Computed values

| Compound | System | Functional | Remark | E_seg relative to a substitutional site in bulk Mo (negative if bound) [eV] |
|---|---|---|---|---|
| Cr-doped Σ3 (112)[1-10] symmetric tilt grain boundary in bcc Mo | replacing Mo at the most open boundary site, coverage of one solute atom per 0.73 nm² | DFT (r2SCAN) | this method missed its lab check | 0.01 |